## orthorhombic NO3 (space group Cmme, No. 67)
r2SCAN+D4 results
largest atom-resolved magnetic moment: 0.21 μB
saturation magnetization: 0.00 T
energetic preference for ferromagnetism over the lowest-lying alternative ordering: -1 meV per magnetic atom

## CaSO4 (space group P6222)
r2SCAN meta-GGA results
G-modulus: 37 GPa
E-modulus: 94 GPa
experiment: CaSO4 (anhydrite, Cmcm): shear modulus = 29.1 GPa, Young's modulus = 87 GPa

## orthorhombic LiAlP2 (space group C222_1, No. 20)
r2SCANh results
ΔH_f: -0.40 eV per atom

## perovskite KCuF3 (space group I4/mcm, No. 140)
r2SCAN+rVV10 results
total magnetic moment per atom: 0.00 μB per atom

## PbS (space group Cmcm)
r2SCAN+rVV10 results
ρ: 7.70 g cm⁻³
energy above the convex hull of competing phases: 19 meV atom⁻¹
cohesive energy: 3.74 eV per atom
experiment: PbS (Fm-3m): cohesive energy = 137 kcal/mol; PbS (phase not stated): density = 7500 kg/m³, or 7.5 g/cm³ (cubic)

## hexagonal AgFeOF2 (space group P6_3/mmc, No. 194)
r2SCAN+U results
ρ: 5.45 g cm⁻³
energy above the convex hull of competing phases: 66 meV atom⁻¹

## rhombohedral Rb4Na6Cd2O7 (space group R-3, No. 148)
r2SCAN meta-GGA results
total magnetic moment per atom: 0.00 μB per atom

## trigonal LiCuMgS2 (space group P3m1, No. 156)
an optimally tuned hybrid (PBE-based, with a spin-orbit correction) results
offset of the lowest direct gap above the band gap, calculated with the optimally tuned hybrid: 0.00 eV